Q: What does DFT (PBE) give for Ga3Al3As3Bi2Sb(0 1 0) surface [No. 8] (19.2 Å thick)?
A: The ⟨d_NN⟩ is 2.554 Å, the vertical distance between the film's topmost and bottommost nuclei is 18.20 Å and the smallest interatomic separation is 2.479 Å.

Q: What does DFT (PBEsol) give for AlGaInP3(11-20) surface [No. 156] (5.9 Å thick)?
A: The ⟨d_NN⟩ is 2.369 Å, the vertical distance between the film's topmost and bottommost nuclei is 4.659 Å and the smallest interatomic separation is 2.321 Å.

Q: What does DFT (PBE) give for Al4GeO8(0 0 1) surface [No. 12] (22.9 Å thick)?
A: The ⟨d_NN⟩ is 1.805 Å, the vertical distance between the film's topmost and bottommost nuclei is 22.06 Å and the smallest interatomic separation is 1.726 Å.

Task: estimate the DFT (PBEsol) result for a (010) film of Fe2Co (about 8 Å thick ({110} on the underlying cubic axes), with Al for the outermost Fe).
Answer: ⟨d_NN⟩ 2.359 Å, thickness d from the bottommost to the topmost atom 6.341 Å and nearest-neighbour distance from a substitution site to the rest of the slab 2.331 Å